Computed values

1. AuCd-type MoIr (011): r²SCAN WF 4.63 eV
2. La5Ga2Bi (space group I4/mcm), (112) surface: r2SCAN+rVV10 WF 2.65 eV
3. CaIrBe (001) (space group P4/nmm, No. 129): r2SCAN+rVV10 WF 2.72 eV
4. Fe₃Ni₂ (105) (space group I4/mmm, No. 139): r²SCAN WF 4.86 eV